DFT results

According to PBEsol+D3(BJ), C7H7ClO4 (P-1) (remark: doubtful) has a directional harmonic mean hole mass ⟨1/m_h*⟩⁻¹ of 5.075 m_0.
At the BLYP level, HfInNaF6 (P312) (+3% isotropic strain within the (10-10) plane) shows a directional harmonic mean hole mass ⟨1/m_h*⟩⁻¹ of 1.652 m_0, an elastic strain energy of 3.020 meV/atom and a mean in-plane stress σ_∥ (positive = tensile) of 0.762 GPa.
At the r2SCAN+rVV10 level, C6Al2Cl10N2S4 (P-1) (external pressure of 1.5 GPa) shows a directional harmonic mean hole mass ⟨1/m_h*⟩⁻¹ of 3.150 m_0.
According to r²SCAN, AuSr2AsO6 (C2/m) (-1.5% isotropic strain within the (010) plane) has a directional harmonic mean hole mass ⟨1/m_h*⟩⁻¹ of 2.708 m_0, an elastic strain energy of 4.478 meV/atom and a mean in-plane stress σ_∥ (positive = tensile) of -3.389 GPa.
According to GLLB-SC, Al2TeS4 (C2/m) (shear strain of +1.5% between the [010] and [100] directions) has a directional harmonic mean hole mass ⟨1/m_h*⟩⁻¹ of 1.128 m_0.
At the rev-vdW-DF2 level, Bi4SeSTe4 (C2/m) (C2/m-type order, 100% pairs of dissimilar atoms) shows a directional harmonic mean hole mass ⟨1/m_h*⟩⁻¹ of 0.126 m_0 and a relative energy E_rel (reference: Pm ordering) of 0.283 meV/atom.
According to GGA-PBEsol, HgLi2SiS3Se (Cc) has a directional harmonic mean hole mass ⟨1/m_h*⟩⁻¹ of 0.748 m_0 and an energy per atom referenced to the Cm-ordered phase with 67% unlike pairs of 5.514 meV/atom.
At the HISS level, Hf2InYO7 (Imma) (remark: doubtful) shows a directional harmonic mean hole mass ⟨1/m_h*⟩⁻¹ of 1.170 m_0.
At the GGA-PBEsol level, Sn2CoLi4S7 (C2) (remark: doubtful) shows a directional harmonic mean hole mass ⟨1/m_h*⟩⁻¹ of 3.174 m_0.
At the rev-vdW-DF2 level, Sb8Se5STe6 (Cm) (remark: doubtful: the gap is so narrow that the bands may be inverted) shows a directional harmonic mean hole mass ⟨1/m_h*⟩⁻¹ of 0.163 m_0.
According to LAK, Ca2ZrO4 (I4/mmm) has a directional harmonic mean hole mass ⟨1/m_h*⟩⁻¹ of 1.438 m_0.
At the EV93 level, Hg2Cs2Te3 (C2/m) shows a directional harmonic mean hole mass ⟨1/m_h*⟩⁻¹ of 0.561 m_0.
According to GGA-PBEsol, CaIn2Te4 (I422) has a directional harmonic mean hole mass ⟨1/m_h*⟩⁻¹ of 0.235 m_0.
At the GLLB-SC level, Tl4C2SeS5 (C2) (remark: doubtful) shows a directional harmonic mean hole mass ⟨1/m_h*⟩⁻¹ of 1.542 m_0.
According to GGA-PBEsol, tetragonal zircon VBiO4 (-2.4% isotropic strain within the (001) plane) has a directional harmonic mean hole mass ⟨1/m_h*⟩⁻¹ of 0.672 m_0, an elastic strain energy of 11.33 meV/atom and a mean in-plane stress σ_∥ (positive = tensile) of -5.250 GPa.
At the LDA (VWN) level, Bi4As2Se3 (P-3m1) (remark: doubtful: the gap is so narrow that the bands may be inverted) shows a directional harmonic mean hole mass ⟨1/m_h*⟩⁻¹ of 0.405 m_0.
At the MVS level, BaAt2 (P-3m1) shows a directional harmonic mean hole mass ⟨1/m_h*⟩⁻¹ of 0.835 m_0.
According to MS-B86bl, VCsCl6 (F-43m) (remark: doubtful) has a directional harmonic mean hole mass ⟨1/m_h*⟩⁻¹ of 6.273 m_0.
According to GGA-PBEsol, Ga6YAs7 (R3m) has a directional harmonic mean hole mass ⟨1/m_h*⟩⁻¹ of 0.162 m_0.
According to MS-PBEl, LiS (P63/mmc) (+4.5% isotropic strain within the (0001) plane) has a directional harmonic mean hole mass ⟨1/m_h*⟩⁻¹ of 1.019 m_0, an elastic strain energy of 17.31 meV/atom and a mean in-plane stress σ_∥ (positive = tensile) of 3.421 GPa.
At the r²SCAN level, AlAgGeO4 (I-4) ((001)-plane biaxial strain: +2.4%, cell clamped out of plane) (remark: doubtful) shows a directional harmonic mean hole mass ⟨1/m_h*⟩⁻¹ of 5.565 m_0.
According to TASK, Al2Sc2B3N7 (Imm2) has a directional harmonic mean hole mass ⟨1/m_h*⟩⁻¹ of 1.449 m_0.
At the r²SCAN level, Sn3Ge2SiN8 (R3m) (under uniaxial strain of +1% in the [1-100] direction, other dimensions fixed) shows a directional harmonic mean hole mass ⟨1/m_h*⟩⁻¹ of 0.661 m_0, an elastic strain energy of 1.343 meV/atom and a σ_uniaxial (tensile > 0) of 4.257 GPa.
At the r2SCAN+rVV10 level, CdPb3Te4 (Amm2) shows a directional harmonic mean hole mass ⟨1/m_h*⟩⁻¹ of 0.164 m_0.
According to GGA-PBEsol, AlHg2LiSe4 (I-4) has a directional harmonic mean hole mass ⟨1/m_h*⟩⁻¹ of 0.314 m_0, an isotropic shear modulus μ (Hill approximation) of 15.66 GPa, an E_Hill of 41.99 GPa, an elastic constant C11 of 56.80 GPa and an elastic constant C12 of 38.90 GPa.
According to LAK, HfCs2ClBr5 (I4mm) (fixed Cs2TiClBr5 cell) (remark: doubtful) has a directional harmonic mean hole mass ⟨1/m_h*⟩⁻¹ of 1.250 m_0.
At the SCAN level, BaSiO3 (R-3m) (-0.75% isotropic strain within the (0001) plane) shows a directional harmonic mean hole mass ⟨1/m_h*⟩⁻¹ of 1.967 m_0.
At the AM05 level, Li3PO4 (I-42m) (remark: doubtful) shows a directional harmonic mean hole mass ⟨1/m_h*⟩⁻¹ of 5.686 m_0.
According to GGA-PBEsol, Mg2GeO4 (Imma) (remark: doubtful) has a directional harmonic mean hole mass ⟨1/m_h*⟩⁻¹ of 2.384 m_0.
According to r²SCAN, Bi2Te3O10 (C2/c) (-2.25% isotropic strain within the (001) plane) has a directional harmonic mean hole mass ⟨1/m_h*⟩⁻¹ of 1.581 m_0, an elastic strain energy of 4.105 meV/atom and a mean in-plane stress σ_∥ (positive = tensile) of -1.587 GPa.
According to r2SCAN+D3(BJ), C10H6O6 (C2/c) (remark: doubtful) has a directional harmonic mean hole mass ⟨1/m_h*⟩⁻¹ of 3.421 m_0.
According to r²SCAN, SbGaO3 (Pnma) has a directional harmonic mean hole mass ⟨1/m_h*⟩⁻¹ of 2.425 m_0 and a median energy of optical transitions of 6.436 eV.